DFT results

Crystal, Space group, lab value, Functional, Calculated band gap [eV]
InCr3Re2Se8, R-3m, -, hybrid DFT (HSE06), 0.1
rhombohedral O6SbScZn2, "R3, No. 146", -, r²SCANh, 4.4
Sc3SbO7, Cmcm, -, hybrid DFT (HSE06), 5.2
rhombohedral PbNb2O6, R3m, -, hybrid DFT (HSE06), 4.1
orthorhombic MgSn2O5 (magnesium tin oxide), "Cmcm, No. 63", -, HSE06+D3, 3.8
tetragonal PtAlO4 (platinum aluminum oxide), "I41md, No. 109", -, hybrid DFT (HSE06), 0.3
hexagonal O2SSc2, "P63/mmc, No. 194", -, hybrid DFT (HSE06), 3.2
monoclinic AgCdInPo3, "Cm, No. 8", -, hybrid DFT (HSE06), 0.0
Ca2PdH4, I4/mmm, -, HSEsol, 0.6
orthorhombic Cs2HfO3 (cesium hafnium oxide), "Cmcm, No. 63", -, G0W0 with spin-orbit coupling, 6.2
chalcopyrite AgAlSe2, "I-42d, No. 122", band gap 2.55 eV (chalcopyrite), hybrid DFT (HSE06), 2.3
Sr2La2O5, C2/c, -, hybrid DFT (HSE06), 4.5